Crystal & Symmetry & Case & Theory & Remark & ⁶³Cu A-tensor eigenvalue with the smallest absolute value [MHz] & Middle-magnitude principal ⁶³Cu HFCC [MHz] & Largest-magnitude principal value of the ⁶³Cu hyperfine tensor [MHz] & Core-electron part A$_{1c}$ of the ⁶³Cu contact hyperfine coupling [MHz] \\
\hline
monoclinic ZrO2 & P21/c & Cu on Zr's site, charge +1, spin 1, about C1 symmetry, nucleus: Cu with 4 O at 1.80 to 1.84 Å, part of the defect, 1.84 Å from the atom with the most spin & hybrid DFT (HSE06) & transition-metal guests' couplings missed their lab check; a lower, rearranged state exists & -32.0 & -51.9 & -64.8 & -1.76 \\
4H-SiC & - & copper at the silicon position, 4H polytype, charge +1, spin 1, on the hexagonal site of Si, about C1 symmetry, nucleus: Cu with 4 C at 2.00 to 2.02 Å, part of the defect, 2.01 Å from the atom with the most spin & hybrid DFT (HSE06) & transition-metal guests' couplings missed their lab check; much of the isotropic part may be the PAW potential's error; the orbital term is left out, and may be large & -69.0 & -134 & -239 & -34.1 \\